DFT results

We ran r²SCAN+U on monoclinic Nb2VO4 in C2/m and found that its volume is 11.8 Å³/atom.
We ran r2SCAN meta-GGA on Hf2SiO6 in P-1 and found that its volume is 11.1 Å³/atom.
We ran r2SCAN meta-GGA on CrIr2Ag in P4/mmm and found that its volume is 14.6 Å³/atom.
We ran r²SCAN+D4 on monoclinic Fe3VSeS3 in Cc and found that its volume is 15.4 Å³/atom.
We ran r²SCAN+rVV10 on monoclinic molybdenum(V) sulfide (Mo2S5) in C2 and found that its volume is 20.2 Å³/atom.
When orthorhombic InWN3 in Pnma is calculated with r2SCAN meta-GGA, the volume is 13.5 Å³/atom.
We ran r²SCAN+rVV10 on triclinic MoCoPd3P5 in P1 and found that its volume is 15.0 Å³/atom.
When trigonal Mg5P2Te2 in P-3m1 is calculated with r²SCAN+rVV10, the volume is 22.2 Å³/atom.